DFT results

MoCrSe₂S₂ (P6̄m2, no. 187), for T = 600 K / r2SCAN+rVV10 / cubic-to-harmonic force ratio in percent at classical thermal displacements 19 / four-phonon percentage of the total scattering rate of heat-carrying phonons 6 / Wigner coherence term as a percentage of total κ_L 0.00